Q: What does optB86b-vdW give for a 5-layer stack of GaSe in AbbA CaaC AbbA CaaC AbbA stacking (registry given bottom first, anions in caps) (remark: not checked against measurements)?
A: The computed energy band gap is 1.0 eV.

Q: What does hybrid DFT (HSE06) give for an O vacancy with Mg in place of Hf beside it near the interface of amorphous HfO2 on amorphous InGaZnO4 (0.0 Å into the a-HfO<sub>2</sub> from interface 1) (remark: one site in one model)?
A: The total spin magnetic moment (q = 0) is 0.00 Bohr magnetons.

Q: What does rev-vdW-DF2 give for adsorbed SiCl<sub>4</sub> on Rh(111) (remark: this method missed its lab check on binding energies)?
A: The harmonic Gibbs free energy of adsorption at 10 Pa and 200 °C is 0.61 eV, the harmonic Gibbs free energy of adsorption at 10 Pa and 300 °C is 0.84 eV and the harmonic Gibbs free energy of adsorption at 10 Pa and 400 °C is 1.07 eV.

Task: estimate the optB86b-vdW result for a 4-layer stack of H-MoTe2 in AbA BcB AbA BcB stacking (sites lettered from the bottom, anions in capitals) (remark: not checked against measurements).
Answer: valence band edge E<sub>v</sub> relative to the vacuum above the top surface -4.992 eV and CBM vs. vacuum (top surface) -4.123 eV

Q: What does LAK on r2SCAN geometries give for a Zn atom (bonded to 3 O; to 4 O without the defect; 1.50 Å from the defect) at an O vacancy (charge 0; the missing O was bonded to 2 In and 2 Zn; nearest metals Zn at 1.5 Å, In at 1.9 Å, In at 2.4 Å, Zn at 2.6 Å and Zn at 3.0 Å) in amorphous indium zinc oxide with an atomic In:Zn ratio of 1:3 (remark: such values missed their lab check; a learned potential made the glass; it may ionize in a larger cell; includes a lasting rearrangement of the glass)?
A: The electric quadrupole interaction constant C_Q(⁶⁷Zn) is -11.0 MHz.

Task: estimate the r2SCAN+rVV10 result for a short-circuited W(110)/Hf<sub>0.5</sub>Zr<sub>0.5</sub>O<sub>2</sub>(001)/W(110) capacitor with a polar Pca2_1 film (8 cation planes thick, ordered alloy, bcc W strained to fit the film, abrupt single-domain model, polarization counted from cubic fluorite, with 1/2 O removed for each outermost cation at its top interface, polarized away from the top interface) (remark: not checked against measurements).
Answer: out-of-plane electric field E<sub>z</sub> inside the film (negative if antiparallel to P) 1.7 MV/cm

Task: estimate the ωB97M-V//ωB97X-D3(BJ) result for the gas-phase dissociation PGMEA⁻ (in loosely held pieces) → CH3OCH2C(CH3)OC(O)CH3 + H⁻ (parent molecule: 1-methoxy-2-propyl acetate) (remark: not checked against measurements; the ion is at best metastable).
Answer: 0 K dissociation energy 3.21 eV

Task: estimate the RPBE//rev-vdW-DF2 result for surface decomposition of CH<sub>3</sub>C(C)CH<sub>3</sub>* to CH<sub>3</sub>C(C)CH<sub>2</sub>* + H* on the Si termination of Mo<sub>5</sub>Si<sub>3</sub>(110).
Answer: activation barrier relative to the adsorbed reactant 1.10 eV

Q: What does LAK + Boltzmann transport with a constant mean free path give for AsBaPd [P-6m2] (r2SCAN-relaxed structure) (remark: the same calculation in r2SCAN missed its lab check; without dispersion, so weakly bound layers or chains may lie too far apart; so anisotropic that a polycrystal's value can lie far from the mean)?
A: The 295 K Hall concentration (unsigned, from the mean Hall coefficient) is 0.751 ×10²² cm⁻³ and the μ<sub>H</sub>/λ at 295 K (mean free path λ in nm) is 4.33 cm²/Vs.

Task: estimate the hybrid DFT (HSE06) result for Al on Hf's site next to a vacancy of O in monoclinic HfO2 [P21/c] (in its lowest form at each charge) (remark: not checked against measurements).
Answer: Ω<sub>rel</sub> for q = +1 with E<sub>F</sub> at the valence-band maximum -4.0 Å3, relaxation volume for q = +1, E<sub>F</sub> at the CBM -3.9 Å3, formation energy shift per percent of tensile biaxial (001) strain, q = +1, at E<sub>F</sub> = E<sub>V</sub> 155 meV/% and linear coefficient of E<sub>f</sub>(ε) for uniaxial stress in the [100] direction, ε > 0 in tension, charge state +1, ε<sub>F</sub> at the VBM 45 meV/%

Q: What does scalar-relativistic MP2 give for an isolated system of one neutral chromium atom and one neutral bismuth atom (lowest potential curve found, separated-atom asymptote set to zero) (remark: not checked against measurements)?
A: The V(r = 1 Å) is 199.0 eV.

Q: What does ωB97M-V//ωB97X-D3(BJ) give for gaseous InEtCl (name: chloro(ethyl)indium)?
A: The proportion of In 5s character in the vertically ionised molecular orbital is 29 %, the proportion of In 5p character in the vertically ionised molecular orbital is 26 %, the proportion of C 2p character in the vertically ionised molecular orbital is 23 %, the proportion of Cl 3p character in the vertically ionised molecular orbital is 10 %, the weight of the vertical-ionisation hole orbital outside the span of the occupied free-atom shells is 6 % and the rms radius of the hole orbital for vertical ionization is 2.1 Å.

Q: What does r2SCAN+rVV10 with PBEsol's Born charges and ε∞ give for rutile TiO2 with 2 Ga for Ti and 2 interstitial Li in 8 formula units (lowest arrangement found, stress-free, space group C2, the ideal rutile cell's axes a ≤ b, single domain at 0 K and fixed strain) (remark: this method missed its lab check; functionals give different forms of the rutile cell; undoped rutile TiO2 comes out much too soft)?
A: The effective k value along c over ±1 MV/cm is 51.3, the P<sub>ind</sub> (1 MV/cm, c axis, stiffer polarity) is 4.40 μC/cm2, the U<sub>stored</sub> (1 MV/cm, E ∥ c, stiffer polarity) is 2.18 J/cm³, the polarization change ΔP from 0 to 1 MV/cm along the softer of the ±c directions is 4.50 μC/cm2 and the stored energy density at 1 MV/cm along c (softer field polarity) is 2.27 J/cm³.

Q: What does r2SCAN + Boltzmann transport with a constant mean free path give for hcp Cd [P63/mmc] (r2SCAN structure) (remark: not checked against measurements)?
A: The orbital magnetoresistance with the field perpendicular to the current (three-axis average, field × mean free path = 100 T nm) is 1.8 %, the orbital magnetoresistance with the field perpendicular to the current (three-axis average, field × mean free path = 1000 T nm) is 36 %, the longitudinal orbital MR (three-axis average, field × mean free path = 100 T nm) is 0.49 % and the longitudinal orbital MR (three-axis average, field × mean free path = 1000 T nm) is 11 %.

Q: What does ωB97X-D3(BJ) give for gaseous MoCl(CO) (name: carbonylchloromolybdenum)?
A: The zero-point vibrational energy is 0.231 eV, the ω<sub>min</sub> (harmonic) is 63 cm^-1 and the highest normal-mode frequency (harmonic) is 2138 cm^-1.

Task: estimate the DFT (PBEsol) result for polar orthorhombic (Pca21) HfO2 with Ti on 6.25% of the cation sites ((001) film at +1% biaxial strain, one quasi-random Hf30Ti2O64 cell) (remark: not checked against measurements).
Answer: unit-cell edge length a 5.271 Å, lattice constant b 5.049 Å and c-axis length 5.001 Å